Computed values

PtAu4Cu3 (space group Pmmm) was studied in PET-OMat-S (machine-learned potential), where its G_Hill equals 31.81 GPa, its polycrystalline Young's modulus (Hill) equals 89.02 GPa, its Poisson's ratio (Hill) equals 0.399, its longitudinal sound speed in the polycrystalline material equals 3.470 km/s, its vt (polycrystal) equals 1.421 km/s and its ΘD (elastic) equals 192.2 K.

Ga5N3PAs (space group R3m) was studied in PET-MAD-S 1.6 (machine-learned potential), where its G_Hill equals 62.99 GPa, its polycrystalline Young's modulus (Hill) equals 160.9 GPa, its elastic constant C11 equals 199.0 GPa, its elastic constant C12 equals 66.05 GPa, its elastic constant C13 equals 74.67 GPa and its elastic constant C33 equals 263.5 GPa.

Within EAM (force field), Fe2CoNi (space group P4/mmm) (remark: doubtful: it relaxed to a cell whose proportions differ from the given one's by over 8%) is found to have a G_Hill of 54.22 GPa, a polycrystalline Young's modulus (Hill) of 145.8 GPa, an elastic constant C11 of 177.3 GPa, an elastic constant C12 of 145.8 GPa, an elastic constant C13 of 146.4 GPa and an elastic constant C33 of 177.8 GPa.

Within MACE-MPA-0 (machine-learned potential), MgSn2Se3 (space group C2/m) (C2/m ordering) is found to have a G_Hill of 20.77 GPa, a polycrystalline Young's modulus (Hill) of 54.70 GPa, a frequency of the highest optical mode at Γ in the computed cell of 180.7 cm-1, an energy relative to the ordered Immm structure of -2.557 meV/atom, a Poisson's ratio (Hill) of 0.317 and a longitudinal sound speed in the polycrystalline material of 3.807 km/s.